formula & space group & theory & formation energy referenced to the Pm phases of Sc$_{2}$InGa$_{3}$N$_{6}$ and Sc$_{2}$InAl$_{3}$N$_{6}$ [meV/atom] \\
\hline
Sc$_{2}$InAl$_{2}$GaN$_{6}$ & Pm, monoclinic & SOGGA & 9.113 \\